[RPBE//rev-vdW-DF2] IrF adsorbed on the Ir(100) surface (remark: the same calculation in rev-vdW-DF2 missed its lab check): reaction energy of formation from solid iridium, gaseous HF and gaseous H2 = -0.20 eV
[r2SCAN+rVV10] a-Al3O3N, reaction Al-O + H2 → Al-H + H-O of one molecule with one Al-O bond, one scissile bond of 1.9 Å selected for a low-lying transition state, with 5 O around the target Al and 3 Al around the leaving O, whose other bonds are at 122° and 145° to it (remark: a learned potential made the glass): theoretical supercell bandgap at the Γ point prior to insertion of the molecule = 3.63 eV
[G0W0@ωB97X-D3(BJ)//ωB97X-D3(BJ)] gaseous Ru(dmae)2, name: bis(2-dimethylaminoethoxo)ruthenium (remark: not checked against measurements; a ground state's spin is unsure): BE of occupied level 25 (levels counted from the highest, degeneracies grouped) = 14.8 eV, BE of occupied level 26 (levels counted from the highest, degeneracies grouped) = 15.8 eV, BE of occupied level 27 (levels counted from the highest, degeneracies grouped) = 16.5 eV, BE of occupied level 28 (levels counted from the highest, degeneracies grouped) = 19.0 eV, BE of occupied level 29 (levels counted from the highest, degeneracies grouped) = 20.7 eV, BE of occupied level 30 (levels counted from the highest, degeneracies grouped) = 23.1 eV
[PBEsol ΔSCF on r2SCAN+rVV10 geometries] (0001) surface of β-Si3N4 with NH2 and NH coverages of 6.0 and 6.0 nm⁻², C atom (in a molecule with no bond to the surface; bonded to 3 H and C; one of 4 alike) of intact adsorbed Zr(NEtMe)4, at a coverage of 0.67/nm² (remark: its lab check passed, but had no case like this): C 1s binding energy (referenced to the vacuum level of the adsorbate-free surface, calibrated to one measured line) = 289.26 eV